formula & case & theory & remark & result \\
\hline
amorphous SiO2 with 4.1 OH per nm² & acetic acid adsorbed, 1.45 nm² cell, gas at 10 Pa & transition-state theory on optB88-vdW//r2SCAN+rVV10 & not checked against measurements; one patch of a glass that a learned potential made; the slab has a lower form & log10 of the equilibrium fractional coverage by the intact molecule at 250 °C, ignoring reactions -2.9 \\
Ru(0001) (clean surface) & pivalic acid adsorbed, A = 1.01 nm², P = 10 Pa & transition-state theory on r2SCAN+rVV10 & - & log10 of the equilibrium fractional coverage by the intact molecule at 250 °C, ignoring reactions -1.4 \\
amorphous Si3N4 surface with 4.3 NH2 nm⁻² and 4.3 NH nm⁻² & dicarbonyl(cyclopentadienyl)cobalt adsorbed, A = 1.16 nm², P = 10 Pa & transition-state theory on HSE06-D3(BJ)//r2SCAN+rVV10 & not checked against measurements; one patch of a glass that a learned potential made; the slab has a lower form & log10 of the equilibrium fractional coverage by the intact molecule at 250 °C, ignoring reactions -6.0 \\
W(110) (clean surface) & MoCl5 adsorbed on a full inhibitor layer of 1-hexene (bound by BuCHCH2 → C6H11* + ½ H2; 3.4 per nm²), less one molecule per cell,, A = 1.48 nm², P = 10 Pa & transition-state theory on rev-vdW-DF2//r2SCAN+rVV10 & not checked against measurements; with estimated vibrations & log10 of the equilibrium fractional coverage by the intact molecule at 400 °C, ignoring reactions 0.0 \\
bare TiN(100) & MoO2Br2 adsorbed on a full inhibitor layer of aniline (bound by aniline → C6H6N* + ½ H2; 4.5 per nm²), less one molecule per cell,, 1.78 nm² cell, gas at 10 Pa & transition-state theory on rev-vdW-DF2//r2SCAN+rVV10 & not checked against measurements; with estimated vibrations & log10 of the equilibrium fractional coverage by the intact molecule at 400 °C, ignoring reactions 0.0 \\